DFT results

- Br2O2SSr4 in C2/m, monoclinic: DFT (LDA) calculated bandgap 2.16 eV